First-principles data

PBE0-D3(BJ)//ωB97X-D3(BJ) run on gas-phase dissociation MoO2(acac)2 → MoO(acac)2 + O, acac: acetylacetonato (remark: not checked against measurements) finished: ΔE_diss(0 K) = 5.25 eV
PBE0-D3(BJ)//ωB97X-D3(BJ) run on post-reactive complex for RuF5 + AlCl3 → RuClF4 + AlCl2F (ligand exchange, gas phase), spin-3/2 state (remark: not checked against measurements; spin-contaminated) finished: enthalpy minus the summed enthalpies of the isolated reactants, all at 298 K = -259.8 kJ/mol
hybrid DFT (HSE06) run on bixbyite indium oxide in Ia-3, #206, substitutional Zn impurity at the In site, charge +1, spin 1, on the In site with 6 O at a mean 2.19 Å, about C2 symmetry, nucleus: In with 6 O at 2.12 to 2.27 Å, 2.27 Å from the atom with the most spin, mean of 2 alike (remark: a lower, rearranged state exists) finished: indium-115 quadrupole coupling constant eQV_zz/h = 186 MHz, EFG asymmetry parameter η = 0.49, spin-up minus spin-down electron count in the atom's Voronoi cell = -0.005 electrons, spin-up minus spin-down s occupation in the atom's PAW sphere = -0.002 electrons, spin-up minus spin-down p occupation in the atom's PAW sphere = -0.005 electrons, d-orbital spin population in the atom's PAW sphere = -0.001 electrons
rev-vdW-DF2 run on reaction Ti(N(CH3)2)2* → Ti(N(CH3)2)* + N(CH3)2* on Si/Ti-terminated Ti5Si3(0001) (remark: this method missed its lab check; the program warned about an electronic state) finished: E_TS − E_IS, with the adsorbed reactant as initial state = 0.64 eV
DD-r2SCAN run on β-Si3N4 in P63/m, interstitial Fe, net spin 2 μB at charge 0 and 3 μB at charge -1, in a metastable form at charge 0 (remark: a lower electronic state was found) finished: generalized coordinate change ΔQ, charge states 0/-1 = 4.38 amu^½ Å, largest shift in atomic position between the relaxed 0 and -1 charge states = 0.48 Å
PBE0-D3(BJ)//ωB97X-D3(BJ) run on the product complex of the gas-phase ligand exchange TiCl4 + Al(C2H5)3 → Ti(C2H5)Cl3 + Al(C2H5)2Cl, singlet (remark: not checked against measurements) finished: enthalpy minus the summed enthalpies of the isolated reactants, all at 298 K = -101.2 kJ/mol
optB88-vdW//rev-vdW-DF2 run on reaction Ru(CH3C(O)CHC(CH2)O)(acac)(CO)2* → Ru(acac)(CO)2* + CH3C(O)CHC(CH2)O* on Ru(0001), acac: acetylacetonate (remark: this method puts whole depositions too far uphill) finished: reaction energy for separately adsorbed reactants and products = -0.45 eV
LAK on r2SCAN geometries run on amorphous InGaZnO4 of low density (5.24 g/cm³), In atom (neighbours O at 2.09, 2.10 and 2.15 Å; H at 1.75 Å; nearest metal Ga at 3.05 Å; 1.75 Å from the defect) at an O vacancy holding one H (charge 0; as H on metal; the missing O was bonded to 2 In and 2 Zn; nearest metals In at 2.1 Å, Zn at 2.4 Å, In at 2.4 Å, Zn at 2.6 Å and Ga at 4.1 Å) (remark: not checked against measurements; a learned potential made the glass; the isotropic part lacks core polarization; this form is never the stable one in HSE06) finished: ¹¹⁵In Fermi contact hyperfine coupling = 875 MHz, principal hyperfine parameter A_ii of ¹¹⁵In (smallest in magnitude) = 854 MHz, principal value of A(¹¹⁵In) with the second-largest magnitude = 855 MHz, A_max(¹¹⁵In) (hyperfine principal value of largest magnitude) = 917 MHz
HSE06 on r2SCAN+rVV10 geometries run on gallium- and tantalum-doped TiO2 anatase (3 Ga and 3 Ta in place of titanium in 8 formula units), one special quasirandom structure, stress-free, space group P1 (remark: not checked against measurements) finished: theoretical E_gap = 3.76 eV
PBEsol on rescaled r2SCAN geometries run on additional H atom in a-WSi2, zero-point energy omitted, average of the model structures (remark: not checked against measurements; a cell of the glass isn't fully settled; a learned potential made the glass) finished: energy change per atom on dissolving from H2 gas into the most stable site = -0.14 eV
r2SCAN ΔSCF on r2SCAN+rVV10 geometries run on bare CoSi2(111), ending in a Si-Co-Si trilayer, Co atom (bonded to 3 C and N, and to Si of the surface) of intact adsorbed Co(CO)3(NO), coverage 0.91 per nm² (remark: not checked against measurements; at best metastable, as a reacted form is lower; less sure for a transition metal in a compound) finished: Co 2p3/2 binding energy shift vs. gaseous Co(CO)3(NO) (reference Co bonded to N and 3 C) after adding the work function of the surface without the adsorbate = -2.63 eV, initial-state part of the Co 2p3/2 shift (relative to Co bonded to N and 3 C in gaseous Co(CO)3(NO), after adding the adsorbate-free surface's work function) = 0.03 eV, final-state (screening) part of the Co 2p3/2 shift (relative to Co bonded to N and 3 C in gaseous Co(CO)3(NO), after adding the adsorbate-free surface's work function) = -2.66 eV
scalar-relativistic Hartree-Fock run on Mn–Mn pair (neutral atoms, isolated), lowest-energy electronic solution found, head-on encounter, energy as E_CM (remark: not checked against measurements) finished: minimum internuclear distance at a collision energy of 3000 eV = 0.3504 Å